Simulation summary

Pt(111) (clean surface), reaction Ru(acac)2(CO)2 → Ru(acac)2(CO)* + CO* (Ru(acac)2(CO)2 = bis(acetylacetonato)dicarbonylruthenium), 1.67 nm² supercell
functional: RPBE//r2SCAN+rVV10
remark: r2SCAN+rVV10 missed its lab check on barriers; the adsorbed molecule has a nearly broken bond
activation barrier from the adsorbed state: 0.81 eV